Simulation summary

r²SCAN+D3(BJ) gives AlGaO3 (aluminum gallium oxide) (space group Cmc21, No. 36) an enthalpy of formation of -2.61 eV/atom.

SevenNet-l3i5 (machine-learned potential) predicts that Si3Ge5 (space group Pmm2, No. 25) has an enthalpy of formation of 0.00 eV/atom.